{"compound": "aminated m-HfO2(001) (3.8 μ-NH2 nm⁻², 3.8 μ-OH nm⁻²)", "system": "F atom (bonded to Si, and to Hf of the surface) of intact adsorbed SiF4, areal coverage of 0.95 per square nanometer", "method": "r²SCAN ΔSCF on r²SCAN+rVV10 geometries", "remark": "not checked against measurements; the surface is metastable, as it has a lower form", "F 1s binding energy shift relative to F bonded to Si in gas-phase SiF4 [eV]": -4.59, "initial-state contribution to the F 1s core-level shift relative to F bonded to Si in gas-phase SiF4 [eV]": -2.20, "final-state contribution to the F 1s core-level shift relative to F bonded to Si in gas-phase SiF4 [eV]": -2.39}
{"compound": "hydroxylated monoclinic ZrO2(-111), with 4.5 bridging OH per nm²", "system": "F atom (bonded to W, and to Zr of the surface; one of 3 alike) of intact adsorbed WF6, coverage 0.75 per nm²", "method": "r²SCAN ΔSCF on r²SCAN+rVV10 geometries", "remark": "not checked against measurements; a bond of the surface opens", "F 1s binding energy shift relative to F bonded to W in gas-phase WF6 [eV]": -3.64, "initial-state contribution to the F 1s core-level shift relative to F bonded to W in gas-phase WF6 [eV]": -2.26, "final-state contribution to the F 1s core-level shift relative to F bonded to W in gas-phase WF6 [eV]": -1.38}
{"compound": "clean, dimerized Si0.5Ge0.5(100) with p(2x2) dimer buckling", "system": "F atom (bonded to C; one of 6 alike) of intact adsorbed hexafluorobutadiene, areal coverage of 0.82 per square nanometer", "method": "HSE06 ΔSCF on r²SCAN+rVV10 geometries", "remark": "not checked against measurements; one random arrangement of the alloy", "F 1s BE shift from the 6-atom average of F bonded to C in gas-phase C4F6 [eV]": -3.23}
{"compound": "pristine cobalt (0001) substrate", "system": "F atom (bonded to W) of intact adsorbed WF6, areal coverage of 1.19 per square nanometer", "method": "r²SCAN ΔSCF on r²SCAN+rVV10 geometries", "remark": "not checked against measurements; partly dissociated, with a bond stretched by over 18%", "F 1s BE shift (after adding the work function of the surface without adsorbates, reference: F attached to W in WF6 vapor) [eV]": -4.71, "F 1s BE shift, initial-state part (adsorbate-free surface WF added, reference: F bonded to W in gas-phase WF6) [eV]": -1.86, "F 1s BE shift due to final-state effects, referenced to F bound to W in WF6 vapor (WF of the adsorbate-free surface added to the BE) [eV]": -2.85}
{"compound": "pristine ruthenium (0001) substrate", "system": "F atom (bonded to Ti, and to Ru of the surface; F-Ti 1.93 Å, F-surface Ru 2.19 Å; one of 2 alike) of intact adsorbed TiF4, areal coverage of 0.99 per square nanometer", "method": "PBEsol ΔSCF on r²SCAN+rVV10 geometries", "remark": "not checked against measurements", "F 1s BE shift (after adding the work function of the surface without adsorbates, reference: F attached to Ti in TiF4 vapor) [eV]": -3.88}
{"compound": "p(2×2) asymmetric-dimer reconstruction of clean Ge(100)", "system": "F atom (bonded to W; one of 5 alike) of intact adsorbed WF6, areal coverage of 0.78 per square nanometer", "method": "PBEsol ΔSCF on r²SCAN+rVV10 geometries", "remark": "not checked against measurements; partly dissociated, with a bond stretched by over 18%; less sure, as electrons probably drifted into a level that the hole pulls down", "F 1s binding energy shift relative to F bonded to W in gas-phase WF6 [eV]": -3.41}
{"compound": "Al2O3(0001) (α phase, clean surface)", "system": "F atom (in C5HF6O2; bonded to C; one of 6 alike) of reacted hexafluoroacetylacetone (enol) (split into C5HF6O2 (on Al) and H (on O)), areal coverage of 0.73 per square nanometer", "method": "HSE06 ΔSCF on r²SCAN+rVV10 geometries", "remark": "not checked against measurements; other products may be lower", "core-level F 1s binding-energy shift relative to F bonded to C in gaseous Hhfac, a mean over 6 such atoms [eV]": -0.71}
{"compound": "β-Si3N4 (0001) facet functionalized with OH at 6.0/nm² and NH at 6.0/nm²", "system": "F atom (bonded to B; accepting an H bond from N; one of 2 alike) of intact adsorbed BF3, areal coverage of 0.67 per square nanometer", "method": "r²SCAN ΔSCF on r²SCAN+rVV10 geometries", "remark": "not checked against measurements; the surface is metastable, as it has a lower form; a bond of the surface opens", "F 1s binding energy shift relative to F bonded to B in gas-phase BF3 [eV]": -4.14, "initial-state contribution to the F 1s core-level shift relative to F bonded to B in gas-phase BF3 [eV]": -2.14, "final-state contribution to the F 1s core-level shift relative to F bonded to B in gas-phase BF3 [eV]": -2.00}
{"compound": "hydroxylated bixbyite In2O3(111) substrate with 3.4 × 10¹⁴ bridging OH groups/cm²", "system": "F atom (bonded to 3 In of the surface) of reacted MoF6 (split into F5MoO (with O from the slab, on In) and F (on In)), areal coverage of 0.56 per square nanometer", "method": "PBEsol ΔSCF on r²SCAN+rVV10 geometries", "remark": "not checked against measurements; other products may be lower", "F 1s binding energy shift relative to F bonded to Mo in gas-phase MoF6 [eV]": -4.00}
{"compound": "ZrHfO4", "space_group": "Pc, no. 7", "system": "(F_O–Ta_Hf) defect complex, polar orthorhombic phase, Hf and Zr in alternate (001) planes, charge -2, on the O site with 2 Hf at 2.13 to 2.25 Å and 2 Zr at 2.13 to 2.26 Å, atom: F with 2 Zr at 2.15 to 2.35 Å, 1 Hf at 2.18 Å and 6 O at 2.46 to 2.78 Å, part of the defect", "method": "PBEsol ΔSCF on r²SCAN geometries", "remark": "such values missed their lab check, which had only other elements", "F 1s core-level binding energy shift relative to substitutional F on the O site in charge state +1 [eV]": -0.65}
{"compound": "hydroxyl-covered hexagonal La2O3(0001) bearing 10.0 OH groups per square nanometer", "system": "F atom (in F5W; bonded to W, and to La of the surface) of the adsorbed product of the step O-H* + WF6 → O-WF5* + HF, areal coverage of 0.83 per square nanometer", "method": "HSE06 ΔSCF on r²SCAN+rVV10 geometries", "remark": "not checked against measurements; one of several forms of this termination; the surface is metastable, as it has a lower form; the product may have lower forms; a little less sure, as it converged slowly", "F 1s binding energy shift relative to F bonded to W in gas-phase WF6 [eV]": -5.85}
{"compound": "clean β-Ga2O3(010) slab", "system": "F atom (in F4Mo; bonded to Mo, and to Ga of the surface; F-Mo 1.99 Å, F-surface Ga 1.94 Å) of reacted MoF6 (split into F4Mo (on Ga and O) and 2 × F (on Ga)), areal coverage of 0.73 per square nanometer", "method": "HSE06 ΔSCF on r²SCAN+rVV10 geometries", "remark": "not checked against measurements; the surface is metastable, as it has a lower form; other products may be lower; less sure, as electrons probably drifted into a level that the hole pulls down", "F 1s binding energy shift relative to F bonded to Mo in gas-phase MoF6 [eV]": -1.42}
{"compound": "AlN(0001) surface with 3/4 of the topmost Al atoms terminated by NH2 and the remaining 1/4 by NH3", "system": "F atom (in C4HF5; bonded to C; F-C 1.32 Å; one of 2 alike) of reacted hexafluorobutadiene (split into C4HF5 (with H from the slab, on N) and F (with no bond to the surface)), areal coverage of 1.00 per square nanometer", "method": "HSE06 ΔSCF on r²SCAN+rVV10 geometries", "remark": "not checked against measurements; the slab has an unscreened polarization field; other products may be lower", "F 1s BE shift from gas-phase C4F6 F bonded to C with a 1.31 Å F–C bond [eV]": -2.92}
{"compound": "Si(100)-(2×1), with one H on each dimer atom", "system": "F atom (in F2S; bonded to S; one of 2 alike) of reacted SF4 (split into F2S (on Si) and 2 × F (on Si)), coverage 0.85 per nm²", "method": "PBEsol ΔSCF on r²SCAN+rVV10 geometries", "remark": "not checked against measurements; other products may be lower", "F 1s BE shift from the 4-atom average of F bonded to S in gas-phase SF4 [eV]": -4.59}
{"compound": "antiferrodistortive TiSrO3", "system": "(F_O–Mg_Ti) defect complex, charge -1, on the O site with 2 Ti at 1.96 Å and 4 Sr at 2.76 Å, atom: F with 1 Mg at 2.00 Å, 1 Ti at 2.12 Å and 4 Sr at 2.60 to 2.95 Å, part of the defect", "method": "r²SCAN ΔSCF", "remark": "such values missed their lab check, which had only other elements", "F 1s core-level binding energy shift relative to substitutional F on the O site in charge state +1 [eV]": -0.06, "F 1s BE shift due to initial-state effects, relative to the F-on-O defect at q = +1 [eV]": -0.26, "final-state component of the F 1s CLS (vs. F_O with q = +1) [eV]": 0.20}
{"compound": "α-quartz GeO2", "system": "(F_O–Hf_Ge) defect complex, charge +1, atom: F with 1 Ge at 1.73 Å, part of the defect", "method": "PBEsol ΔSCF on r²SCAN geometries", "remark": "such values missed their lab check, which had only other elements", "F 1s core-level binding energy shift relative to substitutional F on the O site in charge state +1 [eV]": -2.01}
{"compound": "Si-terminated bare CoSi2(111) surface (outermost trilayer Si-Co-Si)", "system": "F atom (bonded to Ta, and to Si of the surface; one of 2 alike) of intact adsorbed TaF5, areal coverage of 0.91 per square nanometer", "method": "PBEsol ΔSCF on r²SCAN+rVV10 geometries", "remark": "not checked against measurements; partly dissociated, with a bond stretched by over 18%", "ΔE_B(F 1s) + Φ(adsorbate-free surface), relative to the average over 5 F bonded to Ta in gaseous TaF5 [eV]": -2.39}
{"compound": "adsorbate-free wurtzite-type ZnO(10-10)", "system": "F atom (in F5Mo; bonded to Mo; F-Mo 1.83 Å) of reacted MoF6 (split into F5MoO (with O from the slab, on Zn) and F (on Zn)), areal coverage of 0.75 per square nanometer", "method": "r²SCAN ΔSCF on r²SCAN+rVV10 geometries", "remark": "not checked against measurements; other products may be lower; less sure, as electrons probably drifted into a level that the hole pulls down", "F 1s binding energy shift relative to F bonded to Mo in gas-phase MoF6 [eV]": -2.14, "final-state contribution to the F 1s core-level shift relative to F bonded to Mo in gas-phase MoF6 [eV]": -0.95}
{"compound": "cubic CaF2", "space_group": "Fm-3m, no. 225", "system": "(Na_Ca–H_i) defect complex, charge 0, atom: F with 1 H at 1.13 Å, 1 F at 2.26 Å, 3 Ca at 2.48 to 2.52 Å and 1 Na at 2.54 Å, 1.1 Å from the defect", "method": "HSE06 ΔSCF on r²SCAN geometries", "remark": "such values missed their lab check, which had only other elements", "F 1s core-level shift relative to the perfect crystal [eV]": 1.91}
{"compound": "clean RuAl(110) slab", "system": "F atom (bonded to Al and Ru of the surface) of reacted ClF3 (split into Cl (on Al and Ru), F (on Al and Ru) and 2 × F (on Al)), areal coverage of 1.00 per square nanometer", "method": "r²SCAN ΔSCF on r²SCAN+rVV10 geometries", "remark": "not checked against measurements; other products may be lower", "ΔE_B(F 1s) + Φ(adsorbate-free surface), relative to the average over 3 F bonded to Cl in gaseous ClF3 [eV]": -4.22, "initial-state part of the F 1s shift (relative to F bonded to Cl in gaseous ClF3, a mean over 3 such atoms, after adding the adsorbate-free surface's work function) [eV]": -1.45, "final-state (screening) part of the F 1s shift (relative to F bonded to Cl in gaseous ClF3, a mean over 3 such atoms, after adding the adsorbate-free surface's work function) [eV]": -2.77}
{"compound": "bare Ir(111)", "system": "F atom (bonded to Ir of the surface) of the adsorbed product of the step WF6 → WF5* + F*, coverage 0.98 per nm²", "method": "RPBE ΔSCF on r²SCAN+rVV10 geometries", "remark": "not checked against measurements; the product may have lower forms", "F 1s BE shift (after adding the work function of the surface without adsorbates, reference: F attached to W in WF6 vapor) [eV]": -5.92}
{"compound": "bare r-SnO2(110) (rutile phase)", "system": "F atom (in C5HF6O2; bonded to C; one of 6 alike) of reacted hexafluoroacetylacetone (enol) (split into C5HF6O2 (on Sn) and H (on O)), areal coverage of 0.78 per square nanometer", "method": "PBEsol ΔSCF on r²SCAN+rVV10 geometries", "remark": "not checked against measurements; other products may be lower", "core-level F 1s binding-energy shift relative to F bonded to C in gaseous Hhfac, a mean over 6 such atoms [eV]": -0.90}
{"compound": "zircon-type ZrSiO4", "system": "(F_O–V_Zr) defect complex, charge -1, atom: F with 1 Si at 1.62 Å and 1 Zr at 2.45 Å, part of the defect", "method": "r²SCAN ΔSCF", "remark": "such values missed their lab check, which had only other elements", "F 1s core-level binding energy shift relative to substitutional F on the O site in charge state +1 [eV]": -1.69, "F 1s BE shift due to initial-state effects, relative to the F-on-O defect at q = +1 [eV]": -1.79, "final-state component of the F 1s CLS (vs. F_O with q = +1) [eV]": 0.10}
{"compound": "bare GaAs(110)", "system": "F atom (in F3S, which has no bond to the surface; bonded to S; F-S 1.57 Å; one of 2 alike) of reacted SF6 (split into F3S (with no bond to the surface) and 3 × F (on Ga)), coverage 0.74 per nm²", "method": "PBEsol ΔSCF on r²SCAN+rVV10 geometries", "remark": "not checked against measurements; other products may be lower; less sure, as electrons probably drifted into a level that the hole pulls down", "F 1s binding energy shift relative to F bonded to S in gas-phase SF6 [eV]": -1.90}